Simulation summary

According to r²SCAN, the (10-10) surface of hexagonal CeZnIn in P6_3/mmc, no. 194 (terminated by ZnIn over 2 Ce) has a surface energy per unit area of 1.37 J/m².